First-principles data

Formula  Symmetry  System  Method  Calculated band gap [eV]
LaYAl2O6  I-42m  +1% biaxial strain in the (100) plane  r2SCAN+D3(BJ)  4.09